Simulation summary

- neutral Mo atom interacting with a neutral Pt atom in vacuum, unrestricted formalism, lowest electronic state obtained: scalar-relativistic ωB97M-V (remark: unlike r2SCAN's) number of excess majority-spin electrons at a distance of 1.3 Å 2
- an isolated pair of neutral Zr and Pt atoms, lowest electronic state found, spin-unrestricted: scalar-relativistic CCSD(T) (remark: unlike r2SCAN's) number of excess majority-spin electrons at a distance of 0.35 Å 2